Computed values

Crystal & Symmetry & Method & Result \\
\hline
Ba₉In₃O₂ & P3̄m1, No. 164 & r²SCAN & electrons per atom (filled shells, O 2p) 5.3; band centre from the Fermi level (filled shells, O 2p) -4.13 eV \\
Rb2Pu2ZrS6 & C2/m & r2SCAN+rVV10 & electrons per atom (filled shells, S 3p) 4.7; band centre from the valence band top (filled shells, S 3p) -2.87 eV \\
Ir₂ZnIn & P4/mmm, No. 123 & r²SCAN & electrons per atom (filled shells, In 5p) 2.3; band centre from the Fermi level (filled shells, In 5p) -4.55 eV \\
NiPtZn₃Sn₂ & P6₃/mmc, No. 194 & r²SCAN & electrons per atom (filled shells, Sn 5s) 1.6; band centre from the Fermi level (filled shells, Sn 5s) -7.76 eV; electrons per atom (filled shells, Sn 5p) 3.0; band centre from the Fermi level (filled shells, Sn 5p) -3.62 eV \\
ScTiRh & P4/nmm, No. 129 & r²SCAN & electrons per atom (filled shells, Sc 3d) 1.9; band centre from the Fermi level (filled shells, Sc 3d) -1.69 eV; electrons per atom (filled shells, Ti 3d) 2.8; band centre from the Fermi level (filled shells, Ti 3d) -1.62 eV; electrons per atom (filled shells, Rh 4d) 8.4; band centre from the Fermi level (filled shells, Rh 4d) -3.17 eV \\
HfZrCo2 & P4/mmm & r²SCAN & electrons per atom (filled shells, Hf 5d) 3.2; band centre from the Fermi level (filled shells, Hf 5d) -2.52 eV; electrons per atom (filled shells, Zr 4d) 3.2; band centre from the Fermi level (filled shells, Zr 4d) -2.52 eV; electrons per atom (filled shells, Co 3d) 7.7; band centre from the Fermi level (filled shells, Co 3d) -2.49 eV \\
K₂PbBe₂F₈ & R3̄m, No. 166 & r²SCAN & electrons per atom (filled shells, F 2p) 5.7; band centre from the valence band top (filled shells, F 2p) -2.10 eV \\
C28H20N6 & P-1 & r2SCAN+rVV10 & electrons per atom (filled shells, C 2p) 2.7; band centre from the valence band top (filled shells, C 2p) -4.67 eV; electrons per atom (filled shells, H 1s) 0.7; band centre from the valence band top (filled shells, H 1s) -5.26 eV; electrons per atom (filled shells, N 2p) 3.5; band centre from the valence band top (filled shells, N 2p) -3.37 eV \\
Ni₄Pd₅Pt₂ & C2/m, No. 12 & r²SCAN & electrons per atom (filled shells, Ni 3d) 8.7; band centre from the Fermi level (filled shells, Ni 3d) -2.08 eV; electrons per atom (filled shells, Pd 4d) 9.3; band centre from the Fermi level (filled shells, Pd 4d) -3.00 eV; electrons per atom (filled shells, Pt 5d) 9.0; band centre from the Fermi level (filled shells, Pt 5d) -3.35 eV \\
CuSiP₂ & I4̄2d, No. 122 & r²SCAN & electrons per atom (filled shells, Cu 3d) 9.6; band centre from the Fermi level (filled shells, Cu 3d) -3.19 eV; electrons per atom (filled shells, Si 3p) 2.5; electrons per atom (filled shells, P 3p) 3.8; band centre from the Fermi level (filled shells, P 3p) -3.54 eV \\
C8H24O12Si8 & R-3 & r2SCAN+rVV10 & electrons per atom (filled shells, O 2p) 5.2; band centre from the valence band top (filled shells, O 2p) -2.74 eV \\
RbAgLaBr5 & C2/c & r2SCAN+rVV10 & electrons per atom (filled shells, Rb 4p) 6.0; band centre from the valence band top (filled shells, Rb 4p) -9.58 eV; electrons per atom (filled shells, Ag 4d) 9.9; band centre from the valence band top (filled shells, Ag 4d) -1.77 eV; electrons per atom (filled shells, La 5d) 1.6; electrons per atom (filled shells, La 4f) 0.2 \\
LaCu₄Au & F4̄3m, No. 216 & r²SCAN & electrons per atom (filled shells, Au 5d) 9.6; band centre from the Fermi level (filled shells, Au 5d) -4.68 eV \\
NbWMo2 & P4/mmm & r²SCAN & electrons per atom (filled shells, Nb 4d) 4.2; band centre from the Fermi level (filled shells, Nb 4d) -2.49 eV; electrons per atom (filled shells, W 5d) 4.8; band centre from the Fermi level (filled shells, W 5d) -2.69 eV; electrons per atom (filled shells, Mo 4d) 5.2; band centre from the Fermi level (filled shells, Mo 4d) -2.51 eV \\
scheelite ScVO₄ & - & r²SCAN & electrons per atom (filled shells, Sc 3d) 1.1; band centre from the valence band top (filled shells, Sc 3d) -3.02 eV; electrons per atom (filled shells, V 3d) 2.9; band centre from the valence band top (filled shells, V 3d) -3.52 eV; electrons per atom (filled shells, O 2p) 4.8; band centre from the valence band top (filled shells, O 2p) -2.50 eV \\
Sc₃Au₄ & I4/mmm, No. 139 & r²SCAN & electrons per atom (filled shells, Sc 3d) 1.9; band centre from the Fermi level (filled shells, Sc 3d) -2.08 eV; electrons per atom (filled shells, Au 5d) 9.6; band centre from the Fermi level (filled shells, Au 5d) -4.92 eV \\
AgAuSe & P2₁, No. 4 & r2SCAN+rVV10 & electrons per atom (filled shells, Ag 4d) 9.8; band centre from the Fermi level (filled shells, Ag 4d) -4.15 eV; electrons per atom (filled shells, Au 5d) 9.6; band centre from the Fermi level (filled shells, Au 5d) -3.97 eV; electrons per atom (filled shells, Se 4p) 4.6; band centre from the Fermi level (filled shells, Se 4p) -3.45 eV \\
SnVSbO₆ & P4₂nm, No. 102 & r2SCAN+U & electrons per atom (filled shells, Sn 5s) 0.6; band centre from the valence band top (filled shells, Sn 5s) -8.18 eV; electrons per atom (filled shells, Sn 5p) 0.9; band centre from the valence band top (filled shells, Sn 5p) -5.73 eV; electrons per atom (filled shells, V 3d) 3.0; band centre from the valence band top (filled shells, V 3d) -2.22 eV \\
Mn₅Fe₅Ga₂ & C2/m, No. 12 & r²SCAN & electrons per atom (filled shells, Ga 4p) 2.7; band centre from the Fermi level (filled shells, Ga 4p) -3.86 eV \\
SrVHTeO₆ & P2₁/c, No. 14 & r²SCAN & electrons per atom (filled shells, V 3d) 3.0; band centre from the valence band top (filled shells, V 3d) -2.94 eV; electrons per atom (filled shells, H 1s) 0.3; band centre from the valence band top (filled shells, H 1s) -6.02 eV; electrons per atom (filled shells, Te 5s) 1.4; band centre from the valence band top (filled shells, Te 5s) -7.74 eV \\
Ir₅In₂B₄ & Cm, No. 8 & r²SCAN & electrons per atom (filled shells, B 2p) 2.4; band centre from the Fermi level (filled shells, B 2p) -5.61 eV \\
Ho₃Ni₆Ga₂ & Im3̄m, No. 229 & r²SCAN & electrons per atom (filled shells, Ho 5d) 2.3; band centre from the Fermi level (filled shells, Ho 5d) -2.52 eV; electrons per atom (filled shells, Ni 3d) 8.9; band centre from the Fermi level (filled shells, Ni 3d) -2.03 eV; electrons per atom (filled shells, Ga 4s) 1.2; band centre from the Fermi level (filled shells, Ga 4s) -7.39 eV \\
BaPt₃GaSi & Cmcm, No. 63 & r²SCAN & electrons per atom (filled shells, Ga 4p) 2.3; band centre from the Fermi level (filled shells, Ga 4p) -3.42 eV; electrons per atom (filled shells, Si 3p) 2.8; band centre from the Fermi level (filled shells, Si 3p) -4.45 eV \\
Cu₃Zn & Imm2, No. 44 & r²SCAN & electrons per atom (filled shells, Cu 3d) 9.8; band centre from the Fermi level (filled shells, Cu 3d) -3.16 eV; electrons per atom (filled shells, Zn 3d) 10; band centre from the Fermi level (filled shells, Zn 3d) -7.77 eV \\
Ba₅Ca₂ & C2/c, No. 15 & r²SCAN & electrons per atom (filled shells, Ba 5p) 6.0; band centre from the Fermi level (filled shells, Ba 5p) -14.63 eV \\
Cu₄Au₃In & Pmma, No. 51 & r²SCAN & electrons per atom (filled shells, Cu 3d) 9.8; band centre from the Fermi level (filled shells, Cu 3d) -2.79 eV; electrons per atom (filled shells, Au 5d) 9.7; band centre from the Fermi level (filled shells, Au 5d) -4.96 eV; electrons per atom (filled shells, In 5s) 1.4; band centre from the Fermi level (filled shells, In 5s) -6.42 eV \\
Sc3RuGa3Ge2 & P-62m & r²SCAN & electrons per atom (filled shells, Ga 4p) 2.3; band centre from the Fermi level (filled shells, Ga 4p) -3.72 eV; electrons per atom (filled shells, Ge 4s) 1.3; band centre from the Fermi level (filled shells, Ge 4s) -9.17 eV; electrons per atom (filled shells, Ge 4p) 3.2; band centre from the Fermi level (filled shells, Ge 4p) -3.24 eV \\
ZrCuAuIn & F4̄3m, No. 216 & r²SCAN & electrons per atom (filled shells, In 5s) 1.2; band centre from the Fermi level (filled shells, In 5s) -7.06 eV; electrons per atom (filled shells, In 5p) 2.7; band centre from the Fermi level (filled shells, In 5p) -3.75 eV \\
CrGe₂ & Pnma, No. 62 & r²SCAN & electrons per atom (filled shells, Cr 3d) 5.2; band centre from the Fermi level (filled shells, Cr 3d) -1.93 eV; electrons per atom (filled shells, Ge 4s) 1.4; band centre from the Fermi level (filled shells, Ge 4s) -8.48 eV; electrons per atom (filled shells, Ge 4p) 2.7; band centre from the Fermi level (filled shells, Ge 4p) -3.81 eV \\
La₅GaSe₈ & I4̄, No. 82 & r2SCAN+rVV10 & electrons per atom (filled shells, La 5d) 1.8; electrons per atom (filled shells, La 4f) 0.2; band centre from the valence band top (filled shells, La 4f) -1.74 eV; electrons per atom (filled shells, Ga 4s) 1.9; band centre from the valence band top (filled shells, Ga 4s) -3.46 eV; electrons per atom (filled shells, Ga 4p) 1.1 \\
C₅H₅N₅O₅ & C2/c, No. 15 & r2SCAN+rVV10 & electrons per atom (filled shells, N 2p) 2.8; band centre from the valence band top (filled shells, N 2p) -7.07 eV \\
Ba₂MgFeO₆ & Fm3̄m, No. 225 & r2SCAN+U & electrons per atom (filled shells, Ba 5p) 5.9; band centre from the Fermi level (filled shells, Ba 5p) -9.93 eV; electrons per atom (filled shells, Fe 3d) 5.6; band centre from the Fermi level (filled shells, Fe 3d) -5.21 eV; electrons per atom (filled shells, O 2p) 5.1; band centre from the Fermi level (filled shells, O 2p) -1.96 eV \\